Calculated properties

| compound | space group | case | theory | calculated Eg [eV] |
|---|---|---|---|---|
| MgZrN2 | I41/amd | (110) surface, 14.1 Å film | r2SCAN+rVV10 | 1.2 |
| monoclinic PbLa₂I₂ | C2/m | - | r2SCAN+D3(BJ) | 0.5 |
| CsHSe | R3m | (11-20) surface, 16.8 Å film | sX-LDA | 3.2 |
| orthorhombic Mg₁₂RbCs₂As₉ | Cmmm | - | HSE06 | 1.8 |